Simulation summary

According to hybrid DFT (HSE06), Ca on Ga's site next to F on O's site in beta-Ga2O3 [C2/m] (charge +1, spin 1/2, on the O site with 3 Ga at a mean 1.91 Å and the Ga site with 6 O at a mean 2.00 Å, about C1 symmetry, nucleus: Ca with 5 O at 2.13 to 2.31 Å and 1 F at 2.24 Å, part of the defect, 2.31 Å from the atom with the most spin) (remark: the isotropic part lacks core polarization) has a principal ⁴³Ca hyperfine coupling smallest in magnitude of 1.24 MHz, an intermediate-magnitude principal value of the ⁴³Ca hyperfine tensor of 2.64 MHz and a ⁴³Ca principal hyperfine constant A$_3$ (largest in magnitude) of 2.74 MHz. At the hybrid DFT (HSE06) level, a Ca atom occupying an Y lattice site adjacent to a vacant O site in cubic Y$_2$O$_3$ (charge 0, spin 1/2, on the Y site with 6 O at a mean 2.28 Å, about C1 symmetry, nucleus: Ca with 5 O at 2.27 to 2.36 Å, part of the defect, 4.22 Å from the atom with the most spin) (remark: the isotropic part lacks core polarization) shows a principal ⁴³Ca hyperfine coupling smallest in magnitude of -18.0 MHz, an intermediate-magnitude principal value of the ⁴³Ca hyperfine tensor of -18.0 MHz and a ⁴³Ca principal hyperfine constant A$_3$ (largest in magnitude) of -25.1 MHz.